Q: What does HSE06-D3//r²SCAN+rVV10 give for HBr adsorbed on β-Si3N4(0001) with 6.0 Cl and 6.0 NH per nm² (coverage 0.67 per nm², intact) (remark: not checked against measurements)?
A: The energy of adsorption, negative when adsorption is favorable is -0.20 eV.

Task: estimate the r2SCAN result for Mn-for-Co substitution at the fluorite CoSi2 Σ3 (112)[1-10] STGB (one solute atom per 1.04 nm²) (remark: not checked against measurements; the fracture surfaces are metastable; the host has moments that may be an artifact).
Answer: effect of solute on work of separation, per solute atom, Rice-Wang (positive = cohesion-enhancing, negative = embrittling), ground-state solute site on either fracture surface -1.06 eV, ΔW_sep (solute at its lowest-energy fracture-surface site) -0.16 J/m² and surface segregation energy from a substitutional site in bulk CoSi2, solute at its most stable site on either fracture surface (negative if bound) -1.78 eV

Task: estimate the binary-encounter-Bethe (BEB) theory on G0W0 levels//ωB97X-D3(BJ) result for gaseous PbI2 (name: lead diiodide) (remark: not checked against measurements; too low, as an outer core shell is left out).
Answer: incident electron energy at maximum ionization cross section 49 eV

Q: What does optB88-vdW//rev-vdW-DF2 give for the step with initial state cyclo[CCCHCHCCHCHCH]* and final state CHCHCCCHCHCCH* on Rh (100) (remark: not checked against measurements)?
A: The reaction energy E_rxn, non-interacting separate adsorbates is -1.09 eV.

Q: What does ωB97X-D3(BJ) give for the gas-phase addition of BCl3 to MoOCl3 to form Mo(BCl2O)Cl4?
A: The Mo Hirshfeld charge (first reactant) is 0.76 e, the bond distance d(B–Cl) (reactant 2, reacting bond) is 1.74 Å, the BO_Mayer(B–Cl) of the reacting bond in reactant 2 is 1.33 and the q(B) (Hirshfeld, second reactant) is 0.16 e.

Task: estimate the LC-ωPBE-D3(BJ)/SMD//B3LYP-D4 result for HF attack on a Hf(OH)3-OHf(OH)3 cluster representing HfO2 with Hf–O bond rupture in aqueous medium (4 further explicit waters, etchant at 1 mol/L, a path on which the metal first binds the new group) (remark: this method missed its lab check; includes the metal's uptake of water; the metal may hold too few waters; forms with a further bridge, which can be much lower, were left out).
Answer: ΔG of the reactant complex vs. separated reactants (25 °C) -119.0 kJ mol⁻¹, Gibbs free energy change at 25 °C from the separated reactants to transition state 1 (Hf-F bond-forming step) -78.0 kJ mol⁻¹, Gibbs free energy of the first intermediate (bond intact, new non-water ligand on the metal) relative to the separated reactants at 25 °C -158.3 kJ mol⁻¹, ΔG(separated reactants → TS2) at 25 °C with 2 H transfers in TS2 -107.1 kJ mol⁻¹, free energy of intermediate 2, with the bond unbroken and a new non-aqua ligand on the metal centre, relative to the isolated reactants at 25 °C -105.4 kJ mol⁻¹ and ΔG(TS3, Hf–O cleavage) vs. separated reactants at 25 °C -103.7 kJ mol⁻¹

Task: estimate the harmonic transition-state theory on r²SCAN+rVV10//rev-vdW-DF2 result for dissociation of adsorbed cyclo[C(CH2CH3)(SiI3)CHCHCHCH] into adsorbed EtCp and adsorbed SiI3 on Ni/Si-terminated NiSi(010), with axes b < a < c (remark: the same calculation in rev-vdW-DF2 missed its lab check on barriers; an adsorbate has partly split; the surface itself rearranges).
Answer: log₁₀(k_−1/s⁻¹), reverse step, per site with θ = 1 for each reacting adsorbate, T = 300 °C -9.8

Task: estimate the r²SCAN on r²SCAN+rVV10 geometries result for the reaction Se-Se + H2O → Se-OH + H-Se of one molecule with one Se-Se bond in As2Se3 in non-crystalline form (at one 2.37 Å bond picked as typical, with the attacked Se bonded to 1 Se and 1 As, and the leaving Se to 1 Se and 1 As at an angle of 101° to the bond) (remark: the same calculation in r2SCAN+rVV10 missed its lab check on reaction energies; a learned potential made the glass).
Answer: ΔEr with respect to the isolated gas molecule and the empty glass host (exothermic if < 0) 1.31 eV

Task: estimate the HSE06 result for near-interface V_O, SiO2 on the polar faces of Al0.25Ga0.75N (2.7 Å into the amorphous SiO2 from interface 2, the N face, (000-1), of Al0.25Ga0.75N against SiO2, at a site bonded to 2 Si) (remark: one site in one model; one charge is only metastable; includes a wider rearrangement of the stack; not converged with the cell's size; this method missed its lab check; includes rebonding).
Answer: position of the vertical +1 → +2 level above the top of the valence band of Al0.25Ga0.75N 0.55 eV, lattice relaxation energy following the vertical +1 → +2 transition 3.80 eV and mass-weighted displacement ΔQ between charge states +2 and +1 13.3 amu^½ Å

Q: What does r²SCAN+rVV10 give for tetragonal PbTiO3 (001) (space group P4mm) grown on SrO-terminated SrRuO3(001) and capped by SrO-terminated SrMoO3(001), in short circuit (17 cation planes thick, ending in TiO2, cubic perovskite SrRuO3 and cubic perovskite SrMoO3 strained to fit the film, abrupt single-domain model, polarized away from the top interface, reached by spontaneous reversal from the opposite polarity, at the interface that the polarization points toward) (remark: not checked against measurements; the film reconstructed here)?
A: The areal density of Ti(film)–Sr(electrode) contacts is 26.6 per nm², the minimum Ti(film)–Sr(electrode) interatomic distance d_min is 3.44 Å, the mean contact distance d(Ti_film–Sr_electrode) is 3.44 Å, the areal density of Pb(film)–Sr(electrode) contacts is 6.6 per nm², the minimum Pb(film)–Sr(electrode) interatomic distance d_min is 4.00 Å and the mean contact distance d(Pb_film–Sr_electrode) is 4.00 Å.

Q: What does rev-vdW-DF2 give for the reaction Ru(acac)2(CO)2* + O* → Ru(acac)2(CO)* + CO2* on Ru(0001) precovered with 5.0 O per nm² (1.59 nm² cell, acac: acetylacetonate) (remark: this method missed its lab check on clean surfaces' barriers; the barrier may be too low, as DFT didn't follow the whole path; DFT didn't follow the whole path)?
A: The barrier height from the separately adsorbed reactants is 1.57 eV.

Q: What does r²SCAN with a full core hole give for an O atom (neighbours Ga at 1.83 Å (which has 4 O), Ga at 1.90 Å (4 O), In at 2.13 Å (6 O)) in a-In-Ga-O (cation ratio In:Ga = 1:1) (defect-free, quenched sample 6, 1 eV broadening, energy scale calibrated to ZnO's measured peak) (remark: not checked against measurements; a learned potential made the glass)?
A: The O K-edge XAS peak cross-section (1st of 3 peaks) is 1.06 Mb, the O K-edge XAS intensity at the top of peak 2 of 3 (as a cross section) is 0.99 Mb and the σ_peak (O K-edge XAS, peak 3 of 3) is 0.46 Mb.

Task: estimate the G0W0@ωB97X-D3(BJ)//ωB97X-D3(BJ) result for gaseous CrO2F2 (name: difluorodioxochromium) (remark: not checked against measurements).
Answer: binding energy of the occupied level numbered 7 from the HOMO, degenerate sets counted once 17.1 eV, binding energy of the occupied level numbered 8 from the HOMO, degenerate sets counted once 17.2 eV, binding energy of the occupied level numbered 9 from the HOMO, degenerate sets counted once 17.6 eV, binding energy of the occupied level numbered 10 from the HOMO, degenerate sets counted once 30.6 eV and binding energy of the occupied level numbered 11 from the HOMO, degenerate sets counted once 36.9 eV

Q: What does r²SCAN + transition-state theory with a kT/h prefactor give for oxygen vacancy (V_O) in the vicinity of the Al2SiO5/GaN(0001) interface (0.8 Å into the amorphous Al2SiO5 from interface 1, the Ga face, (0001), of GaN against Al2SiO5, total charge +2, reaction: H in the O vacancy + H on a nearby anion → the vacancy + H2) (remark: one path at one site in one model; the reactants have a lower arrangement; not checked against measurements)?
A: The base-10 logarithm of the zero-point-corrected forward rate in s⁻¹ at 125 °C is -1.3 and the base-10 logarithm of the zero-point-corrected forward rate in s⁻¹ at 400 °C is 4.7.

Q: What does HISS give for antisite oxygen on the nitrogen sublattice in sinoite (disilicon dinitride oxide) (net spin 0 μB at charge -1 and 1 μB at charge -2, in a metastable form at charge -1) (remark: one charge is never the lowest (negative U); this method missed its lab check)?
A: The double acceptor level (−1/−2) above Ev is 6.64 eV and the double acceptor level (−1/−2) below Ec is 0.79 eV.

Task: estimate the rev-vdW-DF2 result for Al(N(CH3)2)3 adsorbed on a (10-11)-oriented, aluminum-terminated Ni2Al3 substrate.
Answer: ZPE change on adsorption 0.03 eV, adsorption-induced work function change at a coverage of one adsorbate per 1.93 nm² -0.32 eV and highest harmonic wavenumber of the adsorbate 3016 cm⁻¹

Q: What does rev-vdW-DF2 give for the reaction 3 Ni(EtCp)2(g) + 11/2 AlCl3(g) → Ni3Al(s) + 9/2 AlCl(g) + 21 C2H2(g) + 12 HCl(g) (remark: this method missed its lab check, putting depositions too far uphill)?
A: The ZPE-uncorrected reaction energy (electronic energies only) is 65.73 eV, the ΔrG at 200 °C, pi = 1 bar for every gas is 40.99 eV, the ΔrG at 300 °C, pi = 1 bar for every gas is 36.52 eV and the ΔrG at 400 °C, pi = 1 bar for every gas is 32.02 eV.

Task: estimate the r2SCAN result for interstitial hydrogen near the interface of SiO2 with Si0.5Ge0.5(001) pseudomorphically strained to Si (0.6 Å into the amorphous SiO2 from interface 1, bonded to 2 Si at charge +1, bonded to 1 Si at charge -1, Fermi level at the VBM of Si0.5Ge0.5, against H2 molecules) (remark: one site in one model; its rebonding leaves an atom further out short of a bond; not checked against measurements).
Answer: E_f (q = 0) 1.29 eV and E_f (q = -1) 1.18 eV

Q: What does r²SCAN+rVV10 give for an aluminum dopant on a cadmium site in zinc-blende cadmium telluride?
A: The Q_Bader(Al), q = +1 is 2.01 e.

Task: estimate the DD-PBE0 on HSE06 geometries result for an iridium dopant on a zinc site in wurtzite zinc oxide (charge 0, spin 3/2, about C3v symmetry, nucleus: Zn with 4 O at 1.97 Å, 3.31 Å from the atom with the most spin, mean of 3 alike) (remark: the isotropic part lacks core polarization).
Answer: a_iso(⁶⁷Zn) -0.50 MHz and Zn-67 anisotropic HFCC A_dip (A∥ = A_iso + 2A_dip) -0.14 MHz

Q: What does HSE06 give for a strontium dopant on a gallium site in beta-gallium oxide [C2/m, no. 12] (charge +1, spin 1, on the Ga site with 6 O at a mean 2.00 Å, about Cs symmetry, nucleus: Sr with 7 O at 2.25 to 2.87 Å, part of the defect, 2.39 Å from the atom with the most spin) (remark: a lower, rearranged state exists; the isotropic part lacks core polarization)?
A: The isotropic ⁸⁷Sr hyperfine coupling constant is -6.11 MHz and the b(⁸⁷Sr) (hyperfine convention A∥ = a + 2b) is -2.44 MHz.

Q: What does r2SCAN give for Pd migration by the vacancy mechanism in Nb4N3 [I4/mmm] (on Nb's site, paired with a vacancy of Nb)?
A: The QTAIM (Bader) net atomic charge of Pd at the saddle point is -0.39 e, the transition-state palladium magnetic moment is 0 Bohr magnetons, the defect relaxation volume in the saddle-point configuration is 1.4 Å3, the nearest palladium-nitrogen distance at the transition state is 2.44 Å and the nearest palladium-niobium distance at the transition state is 2.62 Å.

Q: What does DD-PBE0 on HSE06 geometries give for a silicon dopant on a boron site complexed with a carbon dopant on a nitrogen site in zinc-blende boron nitride (charge +1, spin 1/2, about C3v symmetry, nucleus: N with 4 B at 1.56 to 1.58 Å, 2.43 Å from the atom with the most spin, mean of 3 alike) (remark: probably depends on the cell's size)?
A: The isotropic hyperfine parameter A_iso of ¹⁴N is 4.53 MHz, the axial part b of the ¹⁴N hyperfine interaction (A∥ = a_iso + 2b) is 4.43 MHz, the ¹⁴N nuclear quadrupole coupling constant is 0.57 MHz and the spin density integrated over the atom's Voronoi cell is 0.070 electrons.

Task: estimate the transition-state theory on rev-vdW-DF2//r²SCAN+rVV10 result for the etch step XeF2(g) → F (on 1 Zn) + XeF (on 1 S) (XeF2 breaking its Xe-F bond) on zinc blende ZnS(110), unpassivated (1.22 nm² cell) (remark: not checked against measurements).
Answer: log10 r (r in s⁻¹ per free site) from the gas phase at 1 Torr, 25 °C 4.1, log10 r (r in s⁻¹ per free site) from the gas phase at 1 Torr, 250 °C 3.2, log10 r (r in s⁻¹ per free site) from the gas phase at 1 Torr, 600 °C 2.9, log10 of the surface reaction rate constant in s⁻¹ at 25 °C, from the adsorbed state 6.5, log10 of the surface reaction rate constant in s⁻¹ at 250 °C, from the adsorbed state 9.0 and log10 of the surface reaction rate constant in s⁻¹ at 600 °C, from the adsorbed state 10.4

Q: What does r2SCAN give for bismuth on a lattice site complexed with gold on a lattice site in silicon-I (net spin 0 μB at charge 0 and 1 μB at charge -1) (remark: the spin is unsure; from an extrapolated curve; such barriers missed their lab check, and real ones can be far lower)?
A: The classical hole capture barrier at charge -1 from the configuration coordinate diagram is 0.42 eV.

Q: What does HSE06-D3(BJ)//r²SCAN+rVV10 give for the reaction Hf* + 4 F* + 3 HNMe2(g) → Hf vacancy + HfF(NMe2)3(g) + 3 HF(g) at a top Hf atom (originally bonded to 6 F) on amorphous HfF4 (a-HfF4) (1.39 nm² cell) (remark: r2SCAN+rVV10 missed its lab check on which materials etch; one site of one small amorphous model)?
A: The net reaction energy per atom removed is 5.99 eV.

Task: estimate the LAK on r²SCAN geometries result for an O atom (bonded to 1 In, 2 Ga and 1 Zn; 3.89 Å from the defect) at interstitial H (charge +1; as a hydroxyl; nearest metals In at 2.5 Å, Ga at 2.5 Å, In at 2.6 Å, In at 2.7 Å and Zn at 2.8 Å) in In-Ga-Zn oxide (amorphous, 3:1:2 metal atomic ratio) (remark: such values missed their lab check; a learned potential made the glass).
Answer: nuclear quadrupole coupling constant C_Q of ¹⁷O 2.79 MHz

Task: estimate the PBE0-D3(BJ)//ωB97X-D3(BJ) result for BH2(NiPr2)(g) dissociating to BH2(g) and NiPr2(g) (remark: not checked against measurements).
Answer: dissociation energy at 0 K 5.43 eV

Q: What does PBEsol on r²SCAN+rVV10 geometries give for an unsupported (101) nanosheet comprising 8 cationic layers of orthorhombic Pca21-Hf0.5Zr0.5O2 (polar axis c, Hf and Zr in alternate planes, with 1 × (O added as a peroxide) on each face per 37 Å² cell) (remark: not checked against measurements; includes the effect of the field from its faces' net charge; it may have no barrier to the lower form; only metastable)?
A: The slab energy in excess of the bulk crystal and free O2 at 0 K, divided by the total area of both surfaces is 1.630 J/m² and the relative energy (references: bulk monoclinic P21/c and free O2, 0 K) is 523.2 meV per cation.

Task: estimate the optB86b-vdW on r²SCAN geometries result for Sb migration by the vacancy mechanism in V2AlC [P63/mmc] (on Al's site, paired with a vacancy of Al) (remark: not checked against measurements; activation energies built on it missed their lab check).
Answer: in-plane migration barrier, (001) plane 0.84 eV and highest saddle-point energy for solute jumps, relative to the most stable solute–vacancy pair 0.55 eV

Q: What does r2SCAN give for Mg at the Σ3 (112)[1-10] symmetric tilt grain boundary (coherent twin) in bcc W (substituting for W, 8.13 solute atoms per nm²)?
A: The minimum Mg-W distance is 2.74 Å, the nearest-neighbor Mg-Mg distance (shortest) is 2.74 Å, the net Bader charge of the Mg solute atom is 1.56 e and the expansion normal to the boundary relative to the clean boundary is 0.06 Å.

Q: What does HSE06-D3(BJ)//r²SCAN+rVV10 give for the reaction O-GaEt2* + O3 → O-GaEt(OOOEt)* (oxidant's insertion; following O-H* + GaEt3 → O-GaEt2* + C2H6; the grafted Ga is bonded to one O and one OH of the surface) on silanol-terminated SiO2(101) in the α-cristobalite structure, αOH = 4.9 OH/nm² (single silanols only) (1.63 nm² cell) (remark: not checked against measurements; a barrierless path may exist; a higher saddle may lie on the way; one determinant describes ozone poorly; the saddle covers only a later part of the step; the saddle covers only part of the step)?
A: The reverse barrier is 2.42 eV.